{"compound": "zinc-blende Ge0.5Si0.5", "space_group": "F-43m", "system": "N_{i} center, ordered host, 1×10²⁰ defects per cm³ in charge state -1, at 300 K, within the RTA, excluding free-carrier scattering", "method": "HSE06 (partly with r²SCAN force constants) + T-matrix and Boltzmann transport", "remark": "the same calculation in r2SCAN missed its lab check on dopants that give free carriers; from a small supercell, whose images affect the defect strongly; the real, disordered material conducts heat much less well", "frequency at which the cumulative κL reaches 50% of its total [THz]": 1.4, "MFP below which phonons contribute 50% of the lattice thermal conductivity [nm]": 810}
{"compound": "one Mn atom on defect-free freestanding single-layer InSe", "system": "as adsorbed", "method": "r²SCAN+rVV10", "remark": "this method missed its lab check", "vertical distance from the sheet midplane [Å]": 4.14}
{"compound": "conversion of surface-bound cyclo[CCCH2CH2CHCHCHCH2] to cyclo[CCCH2CH2CCHCHCH2] by O adatoms, with OH* as co-product, on Rh(211)", "method": "harmonic transition-state theory on optB88-vdW//rev-vdW-DF2", "remark": "the same calculation in rev-vdW-DF2 missed its lab check on barriers", "log₁₀(k1/s⁻¹), forward step, per site with θ = 1 for each adsorbed reactant, T = 200 °C": -4.7, "log₁₀(k1/s⁻¹), forward step, per site with θ = 1 for each adsorbed reactant, T = 300 °C": -1.7, "log₁₀(k1/s⁻¹), forward step, per site with θ = 1 for each adsorbed reactant, T = 400 °C": 0.4, "log10 of the backward rate constant in site⁻¹ s⁻¹ at 300 °C and unit coverages": 0.0}
{"compound": "aqueous cleavage of the Si-Cl bond of Si(OSiH3)2(OH)-Cl (a cluster model of SiO2 with leftover Cl) by HF", "system": "1 M etchant, 3 more waters treated explicitly, associative channel", "method": "ωB97M-V/C-PCM//B3LYP-D4", "remark": "this method missed its lab check; in ωB97M-V/SMD it lies below a neighboring minimum, so is no barrier from that side", "G(TS2) − G(separated reactants) for the Si–Cl bond-breaking step at 25 °C [kJ/mol]": 27.4}
{"compound": "a-Al2O3 with an OH site density of 7.2 sites/nm²", "system": "reaction O-H* + WF6 → O-WF5* + HF at a full inhibitor layer of acetic acid (bound by AcOH + OH* → C2H3O2* + H2O; 5.4 per nm²), less one molecule per cell,, 1.11 nm² periodic slab, gas held at 10 Pa", "method": "transition-state theory on optB88-vdW//r²SCAN+rVV10", "remark": "not checked against measurements; one patch of a glass that a learned potential made; the reference layer relaxed to a lower form; the slab has a lower form; with estimated vibrations", "lg(r_net / s⁻¹) per site, competing pathways excluded, T = 250 °C": -11.5, "lg(r_net / s⁻¹) per site, competing pathways excluded, T = 400 °C": -9.1, "lg(r_net / s⁻¹) per site, competing pathways excluded, T = 550 °C": -7.6}
{"compound": "romarchite (SnO)", "system": "Nb_{Sn} center", "method": "r²SCAN+rVV10", "remark": "the spin is unsure", "N_unpaired (q = +2)": 1, "local magnetic moment on the Nb atom in charge state +2, within its PAW sphere [Bohr magnetons]": 0.53}
{"compound": "Si2N2O", "space_group": "Cmc2_1", "system": "V_{Si}–F_{O}, charge -1, spin 1, about C1 symmetry, nucleus: Si with 1 O at 1.62 Å and 3 N at 1.69 to 1.74 Å, 3.41 Å from the atom with the most spin", "method": "HSE06", "net spin within the atom's Voronoi cell [electrons]": 0.004, "site-projected net spin of s character (PAW sphere) [electrons]": -0.004, "local p-channel spin population (PAW-sphere projection) [electrons]": -0.006, "d contribution to the site's PAW-sphere spin magnetisation [electrons]": 0.008}
{"compound": "SrCu2Sb2", "space_group": "P4/nmm", "system": "crystal structure from r2SCAN", "method": "HSE06", "ballistic-limit conductance per cross-sectional area, current crossing the (001) plane [×10¹⁵ S/m²]": 0.173, "ballistic-limit conductance per cross-sectional area, current crossing the (100) plane [×10¹⁵ S/m²]": 0.488, "ballistic-limit conductance per cross-sectional area, current crossing the (110) plane [×10¹⁵ S/m²]": 0.428, "ballistic-limit conductance per cross-sectional area, current crossing the (101) plane [×10¹⁵ S/m²]": 0.458, "ballistic-limit conductance per cross-sectional area, current crossing the (111) plane [×10¹⁵ S/m²]": 0.416}